Computed values

| formula | system | method | result |
|---|---|---|---|
| reaction Ru(tmm)(CO)3* → Ru(CH2C(CH)CH2)(CO)3* + H* on Ru(0001) precovered with 7.5 NH per nm² | 1.59 nm² cell, tmm: trimethylenemethane | rev-vdW-DF2 | carbon-hydrogen distance in the activated complex (bond being broken) 1.73 angstrom; imaginary frequency of the transition state (magnitude, rigid slab) 563 cm⁻¹; q_ads(TS), net Bader charge -1.47 e; zero-point vibrational energy correction to the forward reaction barrier -0.11 eV |
| elementary step cyclo[CH(O)CHCHCHCH]* + O* -> cyclo[CCH(O)CHCHCH]* + OH* on the Rh(211) surface | - | rev-vdW-DF2 | carbon-hydrogen distance in the activated complex (bond being broken) 1.45 angstrom; r(H···O) of the newly forming bond in the transition structure 1.25 angstrom; imaginary frequency of the transition state (magnitude, rigid slab) 1622 cm⁻¹; q_ads(TS), net Bader charge -1.26 e; zero-point vibrational energy correction to the forward reaction barrier -0.20 eV |
| *CH₃C(O)₂CHC(CH₂)O + *O → *CH₃C(O)₂CHC(CH)O + *OH on Mo(110) | - | rev-vdW-DF2 | carbon-hydrogen distance in the activated complex (bond being broken) 1.61 angstrom; r(H···O) of the newly forming bond in the transition structure 1.13 angstrom; imaginary frequency of the transition state (magnitude, rigid slab) 930 cm⁻¹; q_ads(TS), net Bader charge -3.26 e; zero-point vibrational energy correction to the forward reaction barrier -0.13 eV |
| CH₃CH₂CHCH₂* dissociation to CH₃CHCHCH₂* + H* at the (111) surface of iridium | - | rev-vdW-DF2 | carbon-hydrogen distance in the activated complex (bond being broken) 1.45 angstrom; imaginary frequency of the transition state (magnitude, rigid slab) 672 cm⁻¹; q_ads(TS), net Bader charge 0.08 e; zero-point vibrational energy correction to the forward reaction barrier -0.12 eV |